Calculations on the conversion of aqueous [Ce(C3H3O4)(OH)(H2O)6]²⁺ to [Ce(C3H2O4)(OH)(H2O)4]⁺ and H⁺ accompanied by loss of 2 H2O molecules (ligand, in any protonation state: malonate) with ωB97M-V/C-PCM//B3LYP-D4 with no outer waters and a literature proton hydration energy (remark: the same calculation in ωB97M-V/SMD missed its lab check) yield a pKa (25 °C) of -3.5.
Calculations on [Mg(C2H7O7P2)(H2O)4]⁺(aq) = [Mg(C2H6O7P2)(H2O)4](aq) + H⁺(aq) (ligand, in any protonation state: 1-hydroxyethane-1,1-diphosphonate) with ωB97M-V/SMD//B3LYP-D4 with 12 explicit outer waters (remark: this method missed its lab check; the method's mean absolute error on like measurements is 1.6 log units) yield a pKa (25 °C) of -1.9 and a ΔG° of reaction at 25 °C of -10.7 kJ/mol.
With ωB97M-V/SMD//B3LYP-D4 with 12 explicit outer waters plus a DLPNO-CCSD(T) correction found without them, we obtain for the aqueous equilibrium [Pt(C3H4N2)(H2O)3]²⁺ ⇌ [Pt(C3H4N2)(OH)(H2O)2]⁺ + H⁺ (ligand, in any protonation state: pyrazole) (remark: the same calculation in ωB97M-V/SMD missed its lab check; the method's mean absolute error on like measurements is 1.9 log units) a pKa (25 °C) of 3.7.
Calculations on [Sc(NO3)(H2O)5]²⁺(aq) ⇌ [Sc(NO3)(OH)(H2O)4]⁺(aq) + H⁺(aq) (ligand, in any protonation state: nitrate) with ωB97M-V/C-PCM//B3LYP-D4 with no outer waters and a literature proton hydration energy (remark: the same calculation in ωB97M-V/SMD missed its lab check) yield a pKa (25 °C) of -5.2.